First-principles data

bare Mo(110), reaction [C5H7O2]* + Hf(NMe2)4 → NMe2* + [C5H7O2]Hf(NMe2)3* (Hf(NMe2)4 = tetrakis(dimethylamido)hafnium) at a full inhibitor layer of acetylacetone (enol) (bound by Hacac → C5H7O2* + ½ H2; 3.3 per nm²), less one molecule per cell,, 1.54 nm² cell by r2SCAN+rVV10 (remark: the reference layer relaxed to a lower form) → transition-state Bader charge of the reacting Mo atom 0.17 e, transition-state Bader charge of the reacting O atom -1.16 e, transition-state Bader charge of the reacting Hf atom 2.51 e, transition-state Bader charge of the reacting N atom -1.19 e